First-principles data

- 4H-SiC (P63mc), C on Si's site next to O on C's site, 4H polytype, charge 0, Cs symmetry: PBEsol at r2SCAN's lattice average C–C bond length over 3 bonds to the defect C 1.575 Å, average distance between the defect O atom and 3 neighboring Si atoms 1.844 Å